Computed values

At the DFT (PBEsol) level, orthorhombic IrNiGe$_2$ (space group Pmn2$_1$, no. 31) (-1% equibiaxial strain in (001)) shows a DOS near E$_F$ (about ±0.2 eV) of 0.182 states/eV per atom, a strain energy of 2.635 meV atom⁻¹ and an average in-plane normal stress (+ tensile, − compressive) of -2.853 GPa.
According to DFT (PBEsol), tetragonal ordered Hf$_{0.5}$Ti$_{0.5}$O$_2$ (space group P4/mmm, no. 123) has an atomic volume of 10 A^3/atom.
At the PBE+D3(BJ) level, trigonal SnSeTe (space group P3m1, no. 156) shows a ΔH$_f$ of -0.2 eV per atom.
When CrN (phase not stated) is measured, the ordered moment is 2.36 μB (for Cr, 4.2 K, low-temperature distorted phase, neutron diffraction). According to HSE06 hybrid DFT, tetragonal CrN (chromium(III) nitride) (space group I4/mmm, no. 139) has a highest spin magnetic moment among all atomic sites of 2.676 Bohr magnetons.
At the DFT (PBEsol) level, tetragonal Ba$_2$ZrPbO$_6$ (space group P4/mmm, no. 123) (remark: doubtful) shows a harmonic mean of the directional hole effective masses of 1.019 m₀.
At the DFT (PBE) level, t-zirconium(IV) oxide (+1% equibiaxial strain in (001)) shows a strain energy of 3.417 meV atom⁻¹ and an average in-plane normal stress (+ tensile, − compressive) of 5.081 GPa.
According to vdW-DF-cx, tetragonal LaYP$_2$ (space group P4/mmm, no. 123) has a calculated band gap of 0.0 eV.
According to DFT (PBE), HfV (space group P-6m2) has a total magnetic moment per atom of 0.6 μB per atom.
According to DFT (PBEsol), spinel CdCr2S4 (space group Fd-3m) (no spin) has an energy relative to the FM-initialized state of 1160 meV per Cr atom.
According to DFT (PBEsol), orthorhombic HfZrTi$_2$O$_8$ (space group C222, no. 21) has an atomic volume of 13 A^3/atom.
Experiment gives K3Sb (P63/mmc) a band gap of 1.1 eV (α). At the r2SCAN meta-GGA level, hexagonal tripotassium antimonide shows a calculated band gap of 0.8 eV.
At the DFT (PBEsol) level, tetragonal Hg$_2$ZnTe$_3$ (space group I$\bar{4}$m2, no. 119) shows a density of 7.288 g/cc, a mean NN distance of 2.732 Å, a cell parameter a of 4.491 Å, a lattice parameter c of 19.19 Å and a ⟨d⟩ from the Hg site to its 4 NNs of 2.809 Å.
According to rSCAN, orthorhombic HfTi$_5$Si$_6$ (space group Pmmm, no. 47) (under 20 GPa) has a calculated band gap of 0.0 eV.
According to PET-MAD-S 1.6 (machine-learned potential), NaBCl4 (space group Cmcm) has an atomic volume of 24 A^3/atom.
According to DFT (PBE), rhombohedral ordered In$_{0.25}$Ga$_{0.75}$P (space group R3m, no. 160) has a harmonic mean of the directional hole effective masses of 0.204 m₀.
At the DFT-LDA level, NiBNP (space group P-6m2) (+1.2% biaxial strain in the (0001) plane) shows a calculated band gap of 0.0 eV.